Simulation summary

cubic PbNiLuLi (F-43m, No. 216) (+1% (001) biaxial strain) was studied in rev-vdW-DF2 (remark: doubtful: the gap is so narrow that the bands may be inverted), where its mean electron mass equals 0.65 electron masses.
BaPbMnO4 (I4mm) was studied in DFT-PBEsol (remark: doubtful: it relaxed to a cell whose proportions differ from the given one's by over 8%), where its mean electron mass equals 0.43 electron masses.
CdTaNO2 (P4mm) was studied in SCAN, where its mean electron mass equals 0.33 electron masses.
Within DFT-PBEsol, orthorhombic MoBiN3 (Ama2, No. 40) (uniaxially strained by +2% along [100]) is found to have a mean electron mass of 0.36 electron masses.